Cu2Mg(PO4)2 [P1] | r²SCAN and HSE06 (remark: signs depend on the cell's orientation) | piezoelectric strain coefficient (d11) -2.6 pC/N | piezoelectric strain coefficient (d12) 3.3 pC/N | piezoelectric strain coefficient (d13) 3.0 pC/N | piezoelectric strain coefficient (d14) -3.9 pC/N | piezoelectric strain coefficient (d15) 0.3 pC/N | piezoelectric strain coefficient (d16) 2.9 pC/N
PtSi3P2 [P1] | r2SCAN (remark: signs depend on the cell's orientation) | piezoelectric strain coefficient (d31) -0.3 pC/N | piezoelectric strain coefficient (d32) -0.3 pC/N | piezoelectric strain coefficient (d33) 0.6 pC/N | piezoelectric strain coefficient (d34) -2.0 pC/N | piezoelectric strain coefficient (d35) 0.4 pC/N | piezoelectric strain coefficient (d36) -0.1 pC/N
HfZrGe2O8 [I-4m2] | r2SCAN (remark: signs depend on the cell's orientation) | piezoelectric strain coefficient (d15) 0.4 pC/N | piezoelectric strain coefficient (d31) 0.0 pC/N
BaZnB2O5 [C2] | r2SCAN (remark: signs depend on the cell's orientation) | piezoelectric strain coefficient (d34) 8.2 pC/N | piezoelectric strain coefficient (d36) -5.1 pC/N
BaSr11Al4O16F4 [P422] | r2SCAN (remark: signs depend on the cell's orientation) | piezoelectric strain coefficient (d14) 0.5 pC/N
Ag2CdZn3Ga2S8 [P1] | r2SCAN (remark: signs depend on the cell's orientation) | piezoelectric strain coefficient (d11) 3.8 pC/N | piezoelectric strain coefficient (d12) -2.4 pC/N | piezoelectric strain coefficient (d13) -2.1 pC/N | piezoelectric strain coefficient (d14) 0.0 pC/N | piezoelectric strain coefficient (d15) -0.6 pC/N | piezoelectric strain coefficient (d16) -0.3 pC/N
Al2Se3 [Cc] | r2SCAN (remark: signs depend on the cell's orientation) | piezoelectric strain coefficient (d11) 2.7 pC/N | piezoelectric strain coefficient (d12) 0.5 pC/N | piezoelectric strain coefficient (d13) -0.4 pC/N | piezoelectric strain coefficient (d15) 3.6 pC/N | piezoelectric strain coefficient (d24) 4.3 pC/N | piezoelectric strain coefficient (d26) 1.3 pC/N
KCoO2 [I-42d] | r²SCAN+U and HSE06 (remark: signs depend on the cell's orientation) | piezoelectric strain coefficient (d14) 10.2 pC/N | piezoelectric strain coefficient (d36) 129 pC/N